DFT results

With PBE+D3, we obtain for 3C-SiC in F-43m (remark: doubtful: it includes the strain energy of another functional's geometry) an energy difference ΔE with respect to the P3m1 phase of -0.59 meV atom⁻¹.